First-principles data

tetragonal Cr4MgGa [P4/nmm] was studied in GGA-PBEsol (remark: not the ground state; doubtful), where its formation energy from the elements equals 0.15 eV per atom. In the lab, KHF2 (α, I4/mcm) shows a formation enthalpy of -221.72 kcal/mol (298 K). Within HSE, rhombohedral potassium hydrogen fluoride [R-3m] is found to have a formation energy from the elements of -2.37 eV per atom. Within r²SCAN, trigonal La2Cu6Al [P-3m1] is found to have a formation energy from the elements of -0.16 eV per atom. YAg4In [Cmmm] was studied in PET-OMat-S (machine-learned potential), where its formation energy from the elements equals -0.18 eV per atom. Within r²SCAN, tetragonal NiNbGe2 [P4/nmm] (ferromagnetic) (remark: doubtful: it includes the strain energy of another functional's geometry) is found to have a formation energy from the elements of -0.38 eV per atom. Within r²SCAN, monoclinic ordered CdSnAs0.5Sb1.5 [C2] is found to have a formation energy from the elements of -0.10 eV per atom. Within GGA-PBEsol, Hf2Nb2C3 [C2/m] is found to have a formation energy from the elements of -0.84 eV per atom. Within r²SCAN, SrY2Se4 [P2/m] is found to have a formation energy from the elements of -2.26 eV per atom. cubic Sn3CdS4 [P-43m] was studied in LDA, where its formation energy from the elements equals -0.25 eV per atom. Within LDA, orthorhombic Cd3SiO [Imma] (remark: doubtful: it includes the strain energy of another functional's geometry) is found to have a formation energy from the elements of -0.18 eV per atom. Within r²SCAN+rVV10, trigonal Ta3MoN2 [P3m1] is found to have a formation energy from the elements of -0.76 eV per atom. monoclinic FeCo3Pt [P2_1/m] was studied in HSE (remark: doubtful: it includes the strain energy of another functional's geometry), where its formation energy from the elements equals -0.24 eV per atom. tetragonal Ti5WMn4 [P4/mmm] was studied in optB88-vdW (remark: doubtful: it includes the strain energy of another functional's geometry), where its formation energy from the elements equals -0.23 eV per atom. cubic NbWCo4 [F-43m] was studied in r²SCAN, where its formation energy from the elements equals 0.00 eV per atom. tetragonal Pb3HgTe4 [P4/mmm] was studied in HSE (remark: doubtful: it includes the strain energy of another functional's geometry), where its formation energy from the elements equals -0.33 eV per atom. NbMn4Co [F-43m] was studied in LDA (remark: doubtful: it includes the strain energy of another functional's geometry), where its formation energy from the elements equals -0.05 eV per atom. monoclinic ordered In1.75Ga0.25AsBi [Pm] was studied in PET-OMat-S (machine-learned potential), where its formation energy from the elements equals -0.07 eV per atom. cubic PbCrF6 [Fm-3m] was studied in LDA (remark: doubtful: it includes the strain energy of another functional's geometry), where its formation energy from the elements equals -2.56 eV per atom. trigonal TiVHf2S8 [P-3m1] was studied in r²SCAN (remark: doubtful: it includes the strain energy of another functional's geometry), where its formation energy from the elements equals -1.51 eV per atom. Within GGA-PBEsol, monoclinic ordered RuSi0.5Ge0.5 [P2_1] is found to have a formation energy from the elements of -0.50 eV per atom. monoclinic VSn2S2Te2Se2 [C2/m] was studied in r²SCAN+D3(BJ) (remark: doubtful: it includes the strain energy of another functional's geometry), where its formation energy from the elements equals -0.43 eV per atom. Within r²SCAN, Ag2Cu3 [R-3m] is found to have a formation energy from the elements of 0.12 eV per atom. Within SevenNet-0 (machine-learned potential), orthorhombic FePtPd3Cu3 [Pmm2] is found to have a formation energy from the elements of -0.08 eV per atom. Within r²SCAN, tetragonal RbGeO [I4/mmm] is found to have a formation energy from the elements of -0.92 eV per atom. tetragonal HfRu4Zn2Ge [P4/mmm] was studied in GGA-PBEsol, where its formation energy from the elements equals -0.28 eV per atom. orthorhombic Ag6InGe [Fmmm] was studied in r²SCAN, where its formation energy from the elements equals 0.06 eV per atom. Within vdW-DF-cx, orthorhombic ordered Hf1.5Ti2.5Zn [Amm2] (remark: doubtful: it includes the strain energy of another functional's geometry) is found to have a formation energy from the elements of -0.06 eV per atom. Within optB86b-vdW, orthorhombic RhCu2Al4 [Cmmm] (remark: doubtful: it includes the strain energy of another functional's geometry) is found to have a formation energy from the elements of -0.48 eV per atom. rhombohedral Sc3GaAl3P7 [R3m] was studied in HSE, where its formation energy from the elements equals -0.82 eV per atom. Within PET-MAD-S 1.6 (machine-learned potential), trigonal CdMg5SSe5 [P3m1] is found to have a formation energy from the elements of -1.37 eV per atom. Within GGA-PBEsol, orthorhombic BiCN2F [Cmcm] is found to have a formation energy from the elements of -0.53 eV per atom. orthorhombic La4Ir3Cu [Pmm2] was studied in optB88-vdW (remark: doubtful: it includes the strain energy of another functional's geometry), where its formation energy from the elements equals -0.66 eV per atom.